Relaxed structures from a DFT study of interstitial H in amorphous In-W oxide (In:W = 5:1)

They can include metastable forms and reference structures, such as a clean host or a free molecule. Learned potentials proposed many of the starting structures, and made any amorphous part.

A periodic cell (HIn50O105W10, charge -1), relaxed in r2SCAN:
166
Lattice="13.115 0 0 0 13.115 0 0 0 13.115" pbc="T T T"
O 8.253 8.04 0.044
O 1.948 5.577 0.102
In 6.895 11.213 0.149
In 1.652 11.902 0.198
O 11.083 10.479 0.306
O 10.673 5.645 0.439
O 5.736 9.37 0.423
O 4.718 4.404 0.526
W 9.531 9.23 0.458
In 12.363 1.534 0.606
O 6.269 2.198 0.558
In 4.591 1.009 0.676
O 12.858 7.471 0.74
O 6.025 6.665 1.048
W 6.297 4.872 1.196
O 10.707 13.041 1.219
In 2.79 3.926 1.291
O 0.663 10.345 1.313
O 5.842 12.528 1.253
O 8.457 10.425 1.417
O 3.14 12.69 1.505
O 0.358 13.107 1.508
In 9.758 4.035 1.577
O 8.462 2.356 1.753
In 1.704 6.934 1.77
O 10.253 8.337 1.794
O 3.307 8.627 1.804
O 1.078 2.763 2.026
O 0.006 5.441 2.107
In 11.982 11.561 2.107
O 11.341 2.53 2.197
O 7.987 5.133 2.237
O 3.783 2.21 2.269
In 11.448 6.722 2.369
In 5.399 8.515 2.439
In 1.994 0.975 2.582
O 2.932 5.503 2.656
In 9.834 1.046 2.808
In 4.832 11.822 2.893
O 5.727 4.3 3.031
In 1.718 9.831 3.071
In 12.747 3.762 3.211
O 6.26 10.288 3.163
O 10.388 10.681 3.324
O 10.73 4.837 3.393
O 1.096 7.927 3.486
In 8.312 10.948 3.482
O 8.201 13.015 3.485
O 11.743 0.006 3.854
O 0.031 10.851 3.912
O 3.252 10.869 3.867
O 5.503 7.132 3.959
In 4.939 2.399 4.059
In 7.205 5.669 4.109
O 4.494 0.328 4.169
O 8.761 7.207 4.323
O 1.391 0.193 4.393
In 4.04 5.522 4.358
O 11.593 7.544 4.357
O 9.544 2.013 4.651
In 11.522 9.665 4.654
O 3.451 3.559 4.962
O 0.143 4.583 5.061
In 0.355 6.795 5.095
In 10.176 3.907 5.233
W 12.869 12.691 5.169
In 8.053 0.721 5.407
In 3.146 12.319 5.41
O 8.064 11.204 5.538
O 6.373 2.223 5.618
O 8.312 4.695 5.559
O 2.359 6.166 5.668
O 5.731 5.432 5.829
W 9.601 7.309 5.908
O 6.559 9.134 5.932
O 4.872 11.278 6.097
O 11.914 11.336 6.087
O 12.594 0.964 6.226
In 1.926 4.113 6.242
O 10.285 8.931 6.197
O 1.291 11.792 6.406
O 10.678 5.979 6.518
In 5.601 7.412 6.489
W 6.54 10.843 6.524
O 0.648 8.374 6.591
O 6.833 12.908 6.859
O 3.334 0.585 7.007
In 6.945 3.979 6.964
O 9.545 0.281 7.096
O 8.264 7.293 7.067
O 10.608 3.316 7.155
O 3.949 8.397 7.284
In 5.331 1.112 7.374
In 0.084 10.21 7.394
In 2.281 7.245 7.544
O 1.068 3.075 7.763
In 12.198 2.235 7.923
O 3.393 5.012 7.898
O 5.238 3.142 7.991
In 1.722 13.042 8.145
O 7.646 2.096 8.191
O 0.635 6.023 8.159
H 11.684 9.555 8.278
O 6.584 10.548 8.281
O 5.908 7.075 8.525
W 8.846 0.838 8.611
In 10.22 4.828 8.593
O 8.063 4.914 8.568
O 13.058 0.632 8.928
O 0.911 11.173 9.043
In 7.818 7.463 9.163
O 5.187 13.018 9.21
W 4.179 4.081 9.278
O 8.964 9.21 9.331
In 4.633 8.525 9.379
O 10.21 1.622 9.479
O 11.97 3.751 9.463
In 0.883 4.358 9.493
In 12.63 7.096 9.485
O 10.587 6.75 9.568
O 2.449 8 9.6
O 8.226 12.628 9.639
O 3.829 10.577 9.662
O 3.668 2.439 9.905
In 10.819 9.557 10.05
O 2.664 13.092 10.048
In 7.655 10.639 10.12
O 5.527 4.748 10.22
O 2.817 4.872 10.366
O 6.469 8.9 10.472
O 12.783 8.863 10.501
In 1.754 9.909 10.482
O 10.875 11.55 10.547
W 4.419 12.134 10.516
O 1.209 2.622 10.643
In 7.591 4.346 10.586
In 12.708 12.561 10.568
O 9.725 4.476 10.76
O 0.301 5.9 11.022
O 7.821 6.466 11.05
O 7.59 2.357 11.234
In 11.033 2.821 11.173
W 2.456 1.56 11.268
O 5.949 11.534 11.333
In 2.404 6.659 11.409
O 4.351 7.617 11.619
In 9.857 6.402 11.7
O 4.198 0.437 11.806
O 11.552 0.773 11.844
O 0.41 11.054 11.801
O 10.511 8.444 12.008
O 1.2 0.507 12.091
O 8.617 10.671 12.072
O 3.197 11.051 12.054
In 6.406 7.684 12.189
O 1.811 8.564 12.245
In 10.13 12.295 12.395
O 12.465 3.344 12.636
O 3.01 2.409 12.774
O 9.68 2.716 12.832
In 12.839 9.212 12.753
O 8.22 0.188 12.853
O 7.397 4.426 12.94
In 3.707 9.223 12.923
W 7.947 1.96 12.99
In 12.878 5.335 13.034

A periodic cell (HIn50O105W10, charge -1), relaxed in HSE06:
166
Lattice="13.115 0 0 0 13.115 0 0 0 13.115" pbc="T T T"
O 8.22 8.084 0.04
O 1.957 5.58 0.107
In 6.881 11.191 0.155
In 1.644 11.924 0.183
O 11.077 10.477 0.304
O 10.678 5.65 0.424
W 9.52 9.233 0.445
O 5.721 9.361 0.418
O 6.275 2.118 0.526
In 12.311 1.549 0.619
O 4.735 4.358 0.563
In 4.577 0.99 0.677
O 12.867 7.487 0.745
O 6.018 6.639 0.994
W 6.299 4.87 1.209
O 5.812 12.496 1.24
O 10.696 13.052 1.238
In 2.797 3.919 1.308
O 0.664 10.379 1.307
O 8.457 10.431 1.411
O 0.339 0.02 1.477
O 3.112 12.707 1.496
In 9.75 4.055 1.577
O 8.46 2.379 1.746
In 1.717 6.932 1.761
O 10.226 8.323 1.764
O 3.31 8.634 1.781
O 1.091 2.787 2.07
O 13.11 5.454 2.09
In 11.974 11.579 2.11
O 11.334 2.543 2.218
O 7.983 5.168 2.237
O 3.776 2.191 2.273
In 11.452 6.737 2.352
In 5.382 8.529 2.431
In 1.966 0.978 2.57
O 2.93 5.501 2.655
In 9.81 1.07 2.81
In 4.83 11.827 2.898
O 5.749 4.289 3.03
In 1.711 9.847 3.054
O 6.249 10.29 3.147
In 12.743 3.791 3.208
O 10.384 10.681 3.309
O 10.726 4.843 3.393
O 1.168 7.934 3.476
In 8.311 10.955 3.466
O 8.216 13.011 3.51
O 3.24 10.885 3.839
O 11.757 0.003 3.874
O 5.505 7.101 3.88
O 0.021 10.849 3.893
In 4.916 2.397 4.061
In 7.199 5.695 4.106
O 4.505 0.319 4.177
In 4.042 5.547 4.348
O 11.646 7.576 4.309
O 1.394 0.179 4.38
O 8.747 7.221 4.388
In 11.505 9.674 4.638
O 9.517 2.022 4.653
O 3.467 3.591 4.961
O 0.193 4.631 5.021
In 0.39 6.824 5.061
In 10.138 3.914 5.226
W 12.886 12.677 5.166
In 8.023 0.747 5.4
In 3.16 12.304 5.407
O 8.275 4.681 5.543
O 8.034 11.103 5.513
O 6.351 2.229 5.614
O 2.381 6.19 5.689
O 5.727 5.464 5.83
W 9.592 7.32 5.955
O 6.511 9.074 5.962
O 4.843 11.203 6.096
O 11.938 11.313 6.077
O 12.62 0.928 6.236
In 1.937 4.142 6.224
O 10.325 8.915 6.206
O 1.302 11.78 6.392
O 10.663 5.981 6.489
W 6.519 10.798 6.501
In 5.584 7.378 6.582
O 0.663 8.382 6.574
O 6.769 12.867 6.747
In 6.917 3.96 6.944
O 3.344 0.544 7.017
O 9.519 0.251 7.087
O 10.678 3.342 7.123
O 8.304 7.298 7.153
In 5.333 1.085 7.379
O 3.947 8.361 7.356
In 0.086 10.198 7.383
In 2.249 7.271 7.559
O 1.063 3.133 7.742
In 12.238 2.239 7.914
O 3.422 4.984 7.899
O 5.239 3.111 8.004
In 1.736 12.99 8.148
O 7.629 2.013 8.158
O 0.636 6.059 8.209
H 11.708 9.528 8.305
O 6.633 10.552 8.253
O 8.079 4.794 8.54
W 8.866 0.823 8.604
In 10.221 4.795 8.595
O 5.932 7.087 8.594
O 13.091 0.628 8.927
O 0.928 11.14 9.023
In 7.817 7.555 9.216
O 5.195 12.99 9.218
W 4.183 4.069 9.279
In 4.614 8.51 9.43
O 8.985 9.258 9.372
O 10.212 1.639 9.453
O 11.978 3.732 9.469
In 0.883 4.368 9.494
In 12.614 7.097 9.534
O 10.593 6.712 9.568
O 2.427 8.01 9.622
O 8.247 12.625 9.629
O 3.843 10.572 9.689
O 3.675 2.441 9.922
O 2.685 13.094 10.037
In 10.835 9.604 10.079
In 7.645 10.67 10.128
O 5.533 4.73 10.201
O 2.827 4.886 10.349
O 6.474 8.926 10.489
O 12.76 8.858 10.542
In 1.741 9.908 10.491
W 4.414 12.134 10.521
O 1.237 2.635 10.637
In 7.597 4.351 10.558
O 10.893 11.581 10.572
In 12.712 12.599 10.587
O 9.724 4.476 10.755
O 0.304 5.891 11.042
O 7.829 6.468 11.046
O 7.612 2.381 11.229
In 11.03 2.831 11.18
W 2.461 1.563 11.264
O 5.939 11.55 11.348
In 2.398 6.659 11.412
O 4.347 7.634 11.602
In 9.866 6.393 11.685
O 4.184 0.439 11.805
O 0.411 11.062 11.79
O 11.538 0.787 11.856
O 1.2 0.496 12.04
O 10.469 8.445 12.001
O 8.608 10.7 12.08
O 3.19 11.055 12.06
In 6.398 7.686 12.187
O 1.815 8.566 12.246
In 10.126 12.305 12.412
O 12.462 3.344 12.645
O 8.255 0.23 12.839
O 2.982 2.393 12.779
O 9.689 2.742 12.841
In 12.855 9.229 12.774
In 3.701 9.232 12.915
W 7.952 1.985 12.978
O 7.387 4.375 12.973
In 12.887 5.327 13.041

A periodic cell (HIn50O105W10, charge +1), relaxed in r2SCAN:
166
Lattice="13.115 0 0 0 13.115 0 0 0 13.115" pbc="T T T"
O 1.916 5.594 0.056
In 6.892 11.206 0.159
In 1.636 11.891 0.192
O 10.669 5.673 0.432
O 5.739 9.352 0.412
O 11.064 10.523 0.355
O 4.704 4.446 0.508
W 9.578 9.28 0.456
In 12.399 1.572 0.628
O 6.248 2.235 0.627
In 4.597 0.994 0.7
O 12.878 7.476 0.809
O 6.062 6.681 1.04
In 2.774 3.913 1.243
W 6.283 4.87 1.197
O 5.862 12.521 1.281
O 10.697 13.055 1.268
O 8.411 10.306 1.442
O 0.66 10.379 1.361
O 3.141 12.666 1.498
O 0.358 13.105 1.506
In 9.75 4.067 1.582
O 8.445 2.397 1.797
In 1.712 6.905 1.785
O 10.259 8.316 1.754
O 3.281 8.604 1.776
O 1.078 2.718 1.981
O 0.02 5.439 2.107
O 11.341 2.539 2.208
O 7.983 5.176 2.243
In 11.973 11.612 2.191
O 3.772 2.212 2.281
In 11.459 6.721 2.399
In 5.375 8.514 2.433
In 2.012 0.944 2.6
O 2.912 5.452 2.646
In 9.829 1.096 2.832
In 4.833 11.8 2.899
O 5.718 4.315 3.033
In 1.707 9.813 3.11
In 12.79 3.744 3.158
O 6.264 10.267 3.176
O 10.739 4.866 3.378
O 10.391 10.623 3.351
O 1.073 7.908 3.493
In 8.319 10.933 3.502
O 8.252 13.006 3.517
O 3.256 10.844 3.868
O 5.443 7.139 3.981
O 0.033 10.847 3.962
O 11.731 13.078 3.962
In 4.923 2.377 4.073
In 7.198 5.714 4.087
O 4.474 0.313 4.16
In 4.028 5.491 4.342
O 1.387 0.179 4.418
O 8.767 7.166 4.422
O 11.558 7.553 4.408
O 9.519 2.121 4.666
In 11.535 9.693 4.746
H 8.312 3.431 4.862
O 3.459 3.561 5.008
O 13.094 4.49 5.1
In 0.33 6.789 5.103
W 12.91 12.652 5.242
In 10.526 3.963 5.282
O 8.315 4.31 5.326
In 8.121 0.669 5.445
In 3.186 12.283 5.428
O 6.389 2.206 5.62
O 2.299 6.106 5.634
O 8.128 11.181 5.56
O 5.865 5.435 5.813
W 9.694 7.32 5.953
O 6.676 9.088 5.957
O 4.924 11.202 6.033
O 12.004 11.267 6.233
O 12.637 0.923 6.301
In 1.881 4.088 6.256
O 10.406 8.911 6.36
O 1.357 11.775 6.427
O 10.689 5.892 6.481
In 5.587 7.427 6.45
W 6.581 10.812 6.523
O 0.641 8.346 6.587
O 6.84 12.864 6.838
O 3.38 0.569 7.003
In 6.894 3.927 6.981
O 9.559 0.294 7.137
O 8.384 7.191 7.124
O 10.61 3.271 7.198
O 3.926 8.374 7.242
In 5.366 1.091 7.384
In 2.28 7.197 7.541
In 0.232 10.157 7.484
O 1.09 3.052 7.808
O 3.416 5.083 7.883
In 12.208 2.221 7.977
O 5.162 3.127 7.978
O 0.62 5.956 8.09
In 1.74 13.113 8.133
O 7.566 2.026 8.212
O 6.558 10.535 8.285
O 8.031 4.785 8.529
O 5.943 7.125 8.481
W 8.83 0.837 8.649
In 10.158 4.744 8.662
O 13.09 0.663 8.982
O 0.984 11.271 9.067
In 7.832 7.516 9.171
O 12.506 9.107 9.244
O 5.274 13.04 9.233
W 4.149 4.107 9.26
In 12.484 7.069 9.271
In 4.645 8.545 9.342
O 8.959 9.276 9.315
O 10.152 1.669 9.53
O 11.952 3.752 9.504
In 0.842 4.376 9.527
O 10.456 6.714 9.537
O 2.442 8.053 9.562
O 3.881 10.606 9.649
O 8.234 12.621 9.672
O 3.654 2.469 9.948
O 2.736 0.013 10.016
In 7.614 10.659 10.135
O 5.493 4.78 10.183
In 10.732 9.645 10.176
O 2.764 4.893 10.338
O 6.473 8.9 10.481
In 1.834 9.976 10.46
W 4.451 12.171 10.507
In 7.551 4.327 10.59
O 10.866 11.636 10.563
In 12.733 12.574 10.598
O 1.198 2.642 10.704
O 9.681 4.471 10.801
O 0.214 6.068 10.951
O 7.765 6.431 10.998
In 11.013 2.838 11.225
W 2.464 1.567 11.259
O 7.536 2.355 11.278
In 2.36 6.696 11.358
O 5.957 11.538 11.362
O 4.323 7.633 11.605
In 9.81 6.443 11.716
O 4.211 0.429 11.828
O 0.335 10.921 11.755
O 11.571 0.804 11.885
O 1.209 0.42 12.014
O 10.806 8.476 11.98
O 3.159 11.029 12.037
O 8.66 10.693 12.093
In 6.414 7.68 12.188
O 1.715 8.585 12.161
In 10.12 12.379 12.423
O 12.458 3.394 12.654
O 2.987 2.366 12.8
O 8.197 0.203 12.904
O 9.656 2.71 12.866
O 8.455 8.016 12.902
In 3.681 9.203 12.905
In 12.847 9.234 12.904
W 7.919 1.979 13.033
O 7.399 4.42 12.961
In 12.852 5.399 12.999

A periodic cell (HIn50O105W10, charge +1), relaxed in HSE06:
166
Lattice="13.115 0 0 0 13.115 0 0 0 13.115" pbc="T T T"
O 1.92 5.595 0.061
In 6.88 11.182 0.164
In 1.63 11.904 0.18
O 10.671 5.68 0.419
O 5.734 9.338 0.408
W 9.582 9.287 0.446
O 11.056 10.529 0.362
O 4.72 4.412 0.546
In 12.355 1.592 0.644
O 6.254 2.16 0.607
In 4.583 0.977 0.699
O 12.887 7.492 0.817
O 6.067 6.665 0.994
W 6.288 4.876 1.214
In 2.779 3.903 1.256
O 5.833 12.489 1.262
O 10.688 13.07 1.285
O 8.406 10.283 1.44
O 0.662 10.407 1.354
O 0.34 0.014 1.476
O 3.116 12.683 1.491
In 9.743 4.088 1.581
O 10.247 8.307 1.727
O 8.443 2.427 1.79
In 1.717 6.901 1.776
O 3.287 8.606 1.755
O 1.081 2.739 2.017
O -0.001 5.447 2.088
O 11.336 2.553 2.234
In 11.966 11.634 2.195
O 3.765 2.191 2.288
O 7.979 5.209 2.251
In 11.465 6.734 2.393
In 5.358 8.534 2.429
In 1.981 0.948 2.584
O 2.899 5.446 2.644
In 9.798 1.119 2.824
In 4.829 11.809 2.9
O 5.734 4.316 3.033
In 1.702 9.826 3.095
In 12.786 3.772 3.167
O 6.252 10.275 3.16
O 10.384 10.631 3.338
O 10.737 4.868 3.387
O 1.133 7.914 3.484
In 8.315 10.939 3.488
O 8.261 13.002 3.531
O 3.249 10.855 3.84
O 5.441 7.119 3.915
O 0.023 10.838 3.943
O 11.755 13.071 3.976
In 4.898 2.373 4.079
In 7.18 5.756 4.082
O 4.498 0.301 4.176
In 4.027 5.517 4.326
O 1.397 0.158 4.401
O 11.595 7.574 4.376
O 8.75 7.179 4.472
O 9.481 2.116 4.663
In 11.518 9.701 4.725
H 8.215 3.442 4.834
O 3.482 3.595 5.008
O 0.078 4.562 5.056
In 0.372 6.812 5.079
W 12.933 12.636 5.237
In 10.432 3.955 5.265
O 8.261 4.308 5.302
In 8.084 0.682 5.436
In 3.2 12.267 5.425
O 8.087 11.109 5.536
O 6.37 2.221 5.618
O 2.344 6.141 5.656
O 5.865 5.472 5.819
W 9.691 7.329 5.981
O 6.623 9.046 5.974
O 4.88 11.134 6.067
In 1.9 4.124 6.238
O 12.026 11.249 6.217
O 12.671 0.893 6.301
O 10.666 5.886 6.441
O 10.442 8.9 6.352
O 1.367 11.757 6.411
In 5.575 7.402 6.535
W 6.555 10.778 6.507
O 0.667 8.344 6.581
O 6.766 12.835 6.732
O 3.381 0.533 7.011
In 6.849 3.921 6.97
O 9.513 0.287 7.13
O 10.687 3.296 7.169
O 8.427 7.216 7.188
O 3.934 8.346 7.321
In 5.357 1.07 7.392
In 0.226 10.139 7.472
In 2.265 7.213 7.562
O 1.097 3.11 7.788
O 3.445 5.076 7.902
In 12.264 2.227 7.959
O 5.148 3.105 7.986
O 0.63 5.983 8.139
In 1.756 13.049 8.137
O 7.528 1.956 8.206
O 6.62 10.542 8.262
O 8.052 4.69 8.498
O 5.966 7.128 8.543
W 8.828 0.832 8.652
In 10.171 4.711 8.665
O 0.001 0.648 8.97
O 1.001 11.229 9.05
In 7.836 7.577 9.209
O 12.467 9.098 9.212
O 5.277 13.01 9.239
W 4.149 4.099 9.269
In 12.486 7.074 9.312
In 4.633 8.516 9.399
O 8.977 9.297 9.373
O 10.13 1.692 9.515
O 11.965 3.724 9.508
In 0.844 4.381 9.532
O 10.478 6.673 9.544
O 2.425 8.057 9.59
O 3.898 10.595 9.681
O 8.253 12.613 9.665
O 2.755 0.009 10.009
O 3.661 2.468 9.966
In 7.612 10.676 10.147
O 5.502 4.758 10.168
In 10.755 9.681 10.197
O 2.771 4.894 10.337
O 6.477 8.92 10.499
In 1.841 9.98 10.473
W 4.452 12.167 10.514
In 7.564 4.332 10.558
O 10.88 11.658 10.592
In 12.733 12.601 10.61
O 1.22 2.637 10.694
O 9.683 4.47 10.793
O 0.217 6.06 10.972
O 7.776 6.427 10.994
In 11.009 2.845 11.231
W 2.47 1.563 11.255
O 7.551 2.383 11.275
In 2.353 6.694 11.365
O 5.953 11.549 11.373
O 4.326 7.643 11.591
In 9.821 6.441 11.703
O 0.332 10.918 11.742
O 4.201 0.425 11.826
O 11.565 0.817 11.896
O 1.217 0.403 11.975
O 10.82 8.493 11.977
O 3.153 11.024 12.047
O 8.653 10.722 12.111
In 6.422 7.684 12.189
O 1.718 8.586 12.167
In 10.118 12.396 12.439
O 12.453 3.397 12.66
O 2.964 2.35 12.801
O 8.227 0.249 12.891
O 9.664 2.736 12.876
O 8.469 8.043 12.863
In 3.681 9.2 12.898
In 12.858 9.246 12.918
W 7.921 2.009 13.022
O 7.391 4.371 13
In 12.856 5.394 13.008

A periodic cell (HIn50O105W10, charge +1), relaxed in r2SCAN:
166
Lattice="13.115 0 0 0 13.115 0 0 0 13.115" pbc="T T T"
O 1.912 5.586 0.058
In 6.921 11.213 0.159
In 1.637 11.88 0.165
O 10.669 5.644 0.441
O 5.767 9.356 0.422
O 11.086 10.507 0.354
O 4.709 4.392 0.514
W 9.589 9.262 0.466
In 12.378 1.586 0.613
O 6.26 2.179 0.598
In 4.578 0.992 0.665
O 12.88 7.46 0.81
O 6.068 6.642 1.003
W 6.289 4.841 1.196
O 5.854 12.526 1.244
In 2.764 3.914 1.252
O 10.704 13.022 1.259
O 0.682 10.377 1.359
O 8.44 10.313 1.455
O 3.131 12.662 1.493
O 0.35 13.106 1.453
In 9.746 4.021 1.586
O 8.46 2.321 1.783
In 1.705 6.904 1.784
O 10.284 8.31 1.763
O 3.316 8.645 1.787
O 1.05 2.741 1.983
O 0.011 5.419 2.107
O 11.339 2.521 2.21
O 7.995 5.14 2.229
In 11.993 11.581 2.181
O 3.751 2.186 2.264
In 11.445 6.686 2.405
In 5.417 8.555 2.439
In 1.964 0.954 2.554
O 2.945 5.476 2.63
In 9.851 1.03 2.828
In 4.838 11.837 2.87
O 5.734 4.287 3.023
In 1.769 9.829 3.103
In 12.752 3.748 3.216
O 6.298 10.33 3.197
O 10.727 4.835 3.395
O 10.424 10.594 3.391
O 1.129 7.928 3.492
In 8.355 10.867 3.553
O 8.293 12.928 3.62
O 5.534 7.132 3.902
O 3.315 10.864 3.897
O 11.744 13.053 3.918
In 4.897 2.404 4.04
O 0.072 10.836 3.958
In 7.236 5.716 4.085
O 4.572 0.309 4.201
In 4.049 5.537 4.339
O 1.389 0.183 4.389
O 8.818 7.266 4.356
O 11.615 7.507 4.39
O 9.56 2.072 4.63
In 11.614 9.616 4.73
O 3.467 3.581 4.976
O 0.14 4.558 5.071
In 0.39 6.769 5.082
W 12.908 12.64 5.222
In 10.186 3.961 5.255
In 8.006 0.922 5.356
In 3.171 12.351 5.412
O 8.289 4.701 5.544
O 6.338 2.268 5.637
O 2.376 6.159 5.654
O 8.255 10.857 5.727
O 5.724 5.485 5.804
O 6.419 9.231 5.79
W 9.643 7.318 5.951
H 8.873 11.507 6.105
O 12.004 11.255 6.208
O 12.604 0.92 6.259
In 1.931 4.116 6.253
O 10.449 8.863 6.344
O 4.625 11.171 6.439
O 1.348 11.818 6.423
In 5.636 7.448 6.498
O 6.711 12.764 6.501
O 10.642 5.927 6.555
O 0.664 8.376 6.56
W 6.353 10.844 6.596
In 6.879 4.052 6.94
O 9.446 0.132 7.029
O 3.368 0.675 6.971
O 8.251 7.348 7.055
O 10.566 3.256 7.157
O 3.967 8.37 7.316
In 5.365 1.141 7.367
In 2.289 7.23 7.542
In 0.245 10.169 7.481
O 1.1 3.063 7.785
In 12.215 2.255 7.91
O 3.427 5.075 7.911
O 5.243 3.174 8.027
In 1.743 0.04 8.11
O 7.544 1.87 8.111
O 0.638 5.971 8.085
O 6.535 10.453 8.294
O 5.968 7.089 8.52
W 8.857 0.754 8.582
In 10.145 4.739 8.622
O 8.015 4.794 8.571
O 13.076 0.677 8.941
O 0.998 11.286 9.065
In 12.464 7.054 9.25
In 7.879 7.457 9.175
O 12.508 9.097 9.227
O 5.316 13.002 9.151
W 4.17 4.123 9.291
O 8.963 9.258 9.313
O 10.181 1.607 9.441
In 4.65 8.488 9.4
O 11.95 3.753 9.462
In 0.848 4.377 9.51
O 10.428 6.718 9.536
O 2.427 8.055 9.581
O 8.23 12.55 9.589
O 3.913 10.593 9.652
O 3.674 2.468 9.933
O 2.783 0.018 9.963
In 10.742 9.621 10.178
In 7.627 10.608 10.173
O 5.488 4.802 10.253
O 2.761 4.887 10.358
O 6.486 8.875 10.505
In 1.843 9.977 10.461
O 10.866 11.623 10.537
W 4.479 12.172 10.459
In 7.553 4.315 10.618
In 12.738 12.565 10.555
O 1.209 2.625 10.666
O 9.695 4.447 10.785
O 0.197 6.062 10.945
O 7.791 6.417 11.03
W 2.476 1.558 11.23
In 11.015 2.815 11.181
O 7.568 2.321 11.251
O 5.983 11.551 11.34
In 2.342 6.695 11.365
O 4.327 7.633 11.604
In 9.833 6.413 11.722
O 0.327 10.903 11.74
O 4.234 0.43 11.784
O 1.231 0.381 11.943
O 11.579 0.791 11.86
O 10.804 8.457 11.984
O 3.17 11.03 12.019
O 8.68 10.672 12.097
In 6.426 7.654 12.203
O 1.732 8.585 12.184
In 10.151 12.352 12.416
O 12.462 3.381 12.611
O 2.966 2.343 12.789
O 8.215 0.165 12.874
O 9.675 2.678 12.854
O 8.453 8.008 12.937
In 3.701 9.211 12.908
In 12.86 9.219 12.909
W 7.933 1.943 13.013
O 7.407 4.357 12.963
In 12.851 5.377 13.005

A periodic cell (HIn50O105W10, charge +1), relaxed in HSE06:
166
Lattice="13.115 0 0 0 13.115 0 0 0 13.115" pbc="T T T"
O 1.918 5.589 0.064
In 6.91 11.195 0.163
In 1.631 11.897 0.157
O 10.672 5.651 0.421
O 5.764 9.342 0.425
O 11.075 10.511 0.361
W 9.589 9.267 0.455
In 12.344 1.601 0.623
O 6.268 2.103 0.583
O 4.727 4.352 0.552
In 4.565 0.976 0.668
O 12.89 7.478 0.817
O 6.075 6.614 0.953
W 6.297 4.838 1.206
O 5.82 12.487 1.231
In 2.772 3.908 1.267
O 10.698 13.036 1.273
O 0.336 0.016 1.432
O 8.427 10.287 1.449
O 0.681 10.407 1.354
O 3.107 12.678 1.489
In 9.744 4.039 1.58
O 10.266 8.298 1.734
O 8.462 2.349 1.774
In 1.709 6.897 1.78
O 3.323 8.66 1.774
O 1.062 2.76 2.02
O 13.11 5.427 2.086
O 11.337 2.535 2.225
O 7.992 5.163 2.228
In 11.986 11.605 2.183
O 3.745 2.172 2.267
In 11.45 6.697 2.395
In 5.401 8.579 2.444
In 1.944 0.958 2.55
O 2.94 5.474 2.632
In 9.828 1.057 2.823
In 4.831 11.845 2.879
O 5.751 4.279 3.026
In 1.759 9.841 3.089
In 12.751 3.774 3.211
O 6.285 10.338 3.209
O 10.723 4.84 3.393
O 10.408 10.608 3.371
O 1.195 7.93 3.487
In 8.345 10.889 3.526
O 8.288 12.939 3.611
O 5.533 7.112 3.837
O 0.056 10.829 3.938
O 3.299 10.876 3.876
O 11.757 13.046 3.937
In 4.877 2.406 4.042
In 7.228 5.731 4.08
O 4.557 0.311 4.199
In 4.05 5.559 4.332
O 11.66 7.542 4.348
O 1.388 0.167 4.38
O 8.803 7.264 4.399
O 9.532 2.066 4.636
In 11.582 9.633 4.705
O 3.484 3.61 4.981
O 0.192 4.608 5.028
In 0.422 6.804 5.064
In 10.144 3.957 5.243
W 12.92 12.626 5.221
In 7.981 0.913 5.348
In 3.173 12.338 5.409
O 8.25 4.676 5.524
O 6.319 2.251 5.639
O 2.398 6.178 5.675
O 8.229 10.856 5.693
O 5.726 5.525 5.806
O 6.423 9.195 5.829
W 9.633 7.328 5.977
H 8.839 11.502 6.08
In 1.937 4.143 6.234
O 12.021 11.234 6.196
O 12.625 0.886 6.266
O 10.455 8.866 6.325
O 4.633 11.135 6.409
O 1.354 11.8 6.412
O 10.63 5.938 6.518
O 6.688 12.744 6.473
In 5.63 7.439 6.563
O 0.692 8.373 6.564
W 6.352 10.826 6.586
In 6.849 4.044 6.924
O 9.421 0.112 7.025
O 3.378 0.622 6.988
O 10.645 3.295 7.127
O 8.285 7.341 7.116
In 5.362 1.122 7.373
O 3.971 8.348 7.371
In 0.233 10.15 7.474
In 2.278 7.242 7.561
O 1.092 3.116 7.764
In 12.252 2.253 7.903
O 3.45 5.062 7.923
O 5.233 3.154 8.027
O 7.521 1.812 8.114
O 0.647 5.999 8.135
In 1.758 13.087 8.12
O 6.557 10.48 8.281
O 8.029 4.696 8.547
W 8.852 0.734 8.576
In 10.15 4.709 8.624
O 5.987 7.107 8.565
O 13.106 0.664 8.935
O 1.005 11.244 9.053
In 7.878 7.512 9.214
O 12.46 9.087 9.195
O 5.311 12.988 9.169
W 4.169 4.112 9.292
In 12.462 7.058 9.289
O 10.161 1.614 9.41
In 4.64 8.478 9.438
O 8.972 9.279 9.359
O 11.958 3.726 9.471
In 0.847 4.38 9.511
O 10.444 6.679 9.541
O 2.421 8.064 9.603
O 8.258 12.534 9.592
O 3.925 10.594 9.679
O 3.677 2.468 9.947
O 2.793 0.013 9.965
O 5.494 4.78 10.231
In 10.753 9.653 10.197
In 7.62 10.624 10.187
O 2.767 4.892 10.35
O 6.487 8.891 10.518
In 1.852 9.983 10.475
W 4.478 12.172 10.471
In 7.562 4.31 10.589
O 10.883 11.638 10.57
In 12.738 12.586 10.565
O 1.23 2.626 10.662
O 9.695 4.443 10.777
O 0.2 6.057 10.964
O 7.798 6.409 11.024
W 2.478 1.558 11.23
In 11.012 2.82 11.187
O 7.576 2.338 11.255
In 2.338 6.694 11.369
O 5.976 11.56 11.352
O 4.328 7.644 11.599
In 9.839 6.406 11.707
O 0.329 10.903 11.733
O 4.221 0.426 11.788
O 1.235 0.375 11.919
O 11.571 0.802 11.867
O 10.811 8.473 11.979
O 3.166 11.024 12.032
O 8.672 10.696 12.111
In 6.43 7.658 12.202
O 1.736 8.586 12.186
In 10.148 12.368 12.43
O 12.456 3.383 12.618
O 2.949 2.332 12.787
O 8.24 0.198 12.87
O 9.68 2.696 12.857
O 8.463 8.034 12.896
In 3.701 9.21 12.907
In 12.871 9.233 12.923
W 7.935 1.964 13.006
O 7.397 4.309 12.991
In 12.857 5.373 13.009
